{"compound": "clean m-ZrO2(-111)", "system": "C atom (bonded to 2 O, and to O and Zr of the surface) of intact adsorbed CO2, surface concentration Γ = 0.75 nm⁻²", "method": "PBEsol ΔSCF on r2SCAN+rVV10 geometries", "remark": "not checked against measurements; less sure, as electrons probably drifted into a level that the hole pulls down", "C 1s binding energy shift relative to C bonded to 2 O in gas-phase CO2 [eV]": -3.02}
{"compound": "amorphous InGaZnO4 with 6.9 OH groups/nm²", "system": "C atom (in a molecule with no bond to the surface; bonded to H, N and 2 C; one of 2 alike) of intact adsorbed SiH3(NiPr2), surface concentration Γ = 0.86 nm⁻²", "method": "HSE06 ΔSCF on r2SCAN+rVV10 geometries", "remark": "not checked against measurements; one small patch, and a learned potential made the glass; the surface is metastable, as it has a lower form", "core-level C 1s binding-energy shift (relative to C bonded to H, N and 2 C in gaseous SiH3(NiPr2)) [eV]": -0.68}
{"compound": "amorphous Ta2O5 with 4.7 OH groups/nm²", "system": "C atom (in C7H12HfNO; bonded to 3 H and N; one of 2 alike) of the adsorbed product of the step O-Hf(C5H5)(NMe2)2* + H2O → O-Hf(C5H5)(NMe2)(OH)* + HNMe2 (earlier: HfCp(NMe2)3 binds at O-H and loses NMe2 as HNMe2), surface concentration Γ = 0.79 nm⁻²", "method": "r2SCAN ΔSCF on r2SCAN+rVV10 geometries", "remark": "not checked against measurements; one small patch, and a learned potential made the glass; the surface is metastable, as it has a lower form; the product may have lower forms", "shift in C 1s core-electron binding energy (CEBE) from C coordinated to 3 H and one N in an isolated HfCp(NMe2)3 molecule [eV]": -0.55, "initial-state C 1s binding-energy shift vs. C bound to 3 H and N in gas-phase CpHf(NMe2)3 [eV]": 0.33, "final-state term of ΔE_B(C 1s) relative to C bonded to 3 H and N in gaseous Hf(C5H5)(NMe2)3 [eV]": -0.88}
{"compound": "(101) face of alpha-cristobalite SiO2 with 2.4 O-bound trimethylsilyl groups and 2.4 OH groups per square nanometre", "system": "C atom (in a molecule with no bond to the surface; bonded to H and 2 N; C-N 1.32 to 1.34 Å) of intact adsorbed 1,2,4-triazole, surface concentration Γ = 0.61 nm⁻²", "method": "r2SCAN ΔSCF on r2SCAN+rVV10 geometries", "remark": "not checked against measurements; one of several forms of this termination", "core-level C 1s binding-energy shift (relative to C bonded to H and 2 N in gaseous triazole, 1.32 and 1.34 Å from its heavy neighbours) [eV]": -1.05, "initial-state part of the C 1s shift (relative to C bonded to H and 2 N in gaseous triazole, 1.32 and 1.34 Å from its heavy neighbours) [eV]": -0.07, "final-state (screening) part of the C 1s shift (relative to C bonded to H and 2 N in gaseous triazole, 1.32 and 1.34 Å from its heavy neighbours) [eV]": -0.98}
{"compound": "amorphous Al2O3 with 7.2 F per nm²", "system": "C atom (bonded to 2 C and F; one of 2 alike) of intact adsorbed hexafluorobutadiene, coverage 0.90 per nm²", "method": "HSE06 ΔSCF on r2SCAN+rVV10 geometries", "remark": "not checked against measurements; one small patch, and a learned potential made the glass; the surface is metastable, as it has a lower form", "C 1s CLS vs. gaseous C4F6 (C bonded to 2 C and F) [eV]": 0.17}
{"compound": "fluorinated monoclinic HfO2(-111), with 18.3 F per nm²", "system": "C atom (bonded to 3 H and C; one of 2 alike) of intact adsorbed iPrOH, coverage 0.76 per nm²", "method": "HSE06 ΔSCF on r2SCAN+rVV10 geometries", "remark": "not checked against measurements; the surface is metastable, as it has a lower form; a bond of the surface opens", "carbon 1s binding-energy shift relative to gas-phase (CH3)2CHOH C bonded to 3 H and C, averaged over 2 such atoms [eV]": 0.43}
{"compound": "OH/H-terminated Si(100)-(2×1) (one of each per dimer, all OH on the same side of the dimer row)", "system": "C atom (in a molecule with no bond to the surface; bonded to H, C and N; C-C 1.37 Å, C-N 1.38 Å) of intact adsorbed imidazole, surface concentration Γ = 0.85 nm⁻²", "method": "HSE06 ΔSCF on r2SCAN+rVV10 geometries", "remark": "not checked against measurements; the surface is metastable, as it has a lower form", "core-level C 1s binding-energy shift (relative to C bonded to H, C and N in gaseous imidazole, 1.37 and 1.37 Å from its heavy neighbours) [eV]": -0.16}
{"compound": "hydroxylated β-Ga2O3(010) surface with 5.8 terminal and 5.8 bridging OH groups per nm²", "system": "C atom (in C9H21O3Ti; bonded to 3 H and C; one of 6 alike) of the adsorbed product of the step O-H* + Ti(OiPr)4 → O-Ti(OiPr)3* + iPrOH, surface concentration Γ = 0.73 nm⁻²", "method": "r2SCAN ΔSCF on r2SCAN+rVV10 geometries", "remark": "not checked against measurements; the product may have lower forms", "core-level C 1s binding-energy shift (relative to C bonded to 3 H and C in gaseous Ti(OiPr)4) [eV]": -0.30, "initial-state part of the C 1s shift (relative to C bonded to 3 H and C in gaseous Ti(OiPr)4) [eV]": 0.68, "final-state (screening) part of the C 1s shift (relative to C bonded to 3 H and C in gaseous Ti(OiPr)4) [eV]": -0.98}
{"compound": "diamond (C)", "system": "interstitial hydrogen complexed with a substitutional beryllium atom, charge -1, atom: C with 1 H at 1.12 Å, 3 C at 1.52 to 1.53 Å and 1 Be at 1.87 Å, 1.1 Å from the defect", "method": "HSE06 ΔSCF on r2SCAN geometries", "remark": "such values missed their lab check; one k-point can split like atoms by about 0.3 eV; it made C-H's shift too negative", "C 1s core-level shift relative to the perfect crystal [eV]": -1.37}
{"compound": "bare Si0.5Ge0.5(100), with buckled dimers (p(2×2))", "system": "C atom (in C8H13Pt; bonded to H and 2 C, and to Si of the surface) of reacted Pt(MeCp)Me3 (split into C8H13Pt (on Ge and Si) and CH3 (on Si)), coverage 0.82 per nm²", "method": "PBEsol ΔSCF on r2SCAN+rVV10 geometries", "remark": "not checked against measurements; one random arrangement of the alloy; other products may be lower", "core-level C 1s binding-energy shift (relative to C bonded to H, 2 C and Pt in gaseous Pt(MeCp)Me3, a mean over 2 such atoms) [eV]": -0.92}
{"compound": "bare Ru(0001) surface", "system": "C atom (bonded to 3 C and Hf) of intact adsorbed Hf(MeCp)2Me(OMe), surface concentration Γ = 0.63 nm⁻²", "method": "RPBE ΔSCF on r2SCAN+rVV10 geometries", "remark": "not checked against measurements; partly dissociated, with a bond stretched by over 18%; at best metastable, as a reacted form is lower", "core-level C 1s binding-energy shift (relative to C bonded to 3 C and Hf in gaseous Hf(MeCp)2Me(OMe), after adding the adsorbate-free surface's work function) [eV]": -0.26}
{"compound": "SiO2/4H-SiC(1-100)", "system": "C atom (bonded to 4 Si at 1.84 to 1.91 Å; 3.2 Å from the defect's centre; 1.9 Å into the 4H-SiC from the interface) at a C vacancy (charge -2; 3.7 Å into the 4H-SiC from the interface) in a stack", "method": "PBEsol ΔSCF on HSE06 geometries", "remark": "atoms' shifts narrowly missed their lab check; one small model of the interface", "defect-induced shift in the C 1s binding energy of the same atom [eV]": -1.02, "initial-state part of the defect-induced C 1s BE shift (same atom, with vs. without the defect) [eV]": -0.97, "final-state contribution to the C 1s core-level shift relative to the same atom without the defect [eV]": -0.05}
{"compound": "bare W(110)", "system": "C atom (in CO; bonded to O, and to 2 W of the surface) of the adsorbed product of the step Co(C5H5)(CO)* → Co(C5H5)* + CO* (earlier: CoCp(CO)2 dissociates at its bond to CO), coverage 0.88 per nm²", "method": "r2SCAN ΔSCF on r2SCAN+rVV10 geometries", "remark": "not checked against measurements; the product may have lower forms", "C 1s binding energy shift vs. C bound to O and Co in gaseous CpCo(CO)2 (adsorbate-free surface's work function added) [eV]": -2.92, "initial-state part of the C 1s shift (relative to C bonded to O and Co in gaseous CoCp(CO)2, after adding the adsorbate-free surface's work function) [eV]": 0.45, "final-state (screening) part of the C 1s shift (relative to C bonded to O and Co in gaseous CoCp(CO)2, after adding the adsorbate-free surface's work function) [eV]": -3.37}
{"compound": "clean AlN(10-10) slab", "system": "C atom (in C6H16NSi; bonded to H, 2 C and N; one of 2 alike) of reacted SiH3(NiPr2) (split into C6H16NSi (on Al and N) and H (on Al)), surface concentration Γ = 1.08 nm⁻²", "method": "PBEsol ΔSCF on r2SCAN+rVV10 geometries", "remark": "not checked against measurements; other products may be lower", "core-level C 1s binding-energy shift (relative to C bonded to H, N and 2 C in gaseous SiH3(NiPr2)) [eV]": 0.22}
{"compound": "bare Co(0001)", "system": "C atom (bonded to 3 H and N; one of 2 alike) of intact adsorbed HNMe2, coverage 1.19 per nm²", "method": "PBEsol ΔSCF on r2SCAN+rVV10 geometries", "remark": "not checked against measurements", "core-level C 1s binding-energy shift (relative to C bonded to 3 H and N in gaseous HNMe2, after adding the adsorbate-free surface's work function) [eV]": -0.71}
{"compound": "bare Mo(110) surface", "system": "C atom (bonded to 3 H and N; one of 3 alike) of intact adsorbed AlH3(NMe3), surface concentration Γ = 0.89 nm⁻²", "method": "RPBE ΔSCF on r2SCAN+rVV10 geometries", "remark": "not checked against measurements; at best metastable, as a reacted form is lower; the hole is probably overscreened in this small cell; a charge-transfer final state, so the main line may lie higher", "core-level C 1s binding-energy shift (relative to C bonded to 3 H and N in gaseous AlH3(NMe3), after adding the adsorbate-free surface's work function) [eV]": -0.17}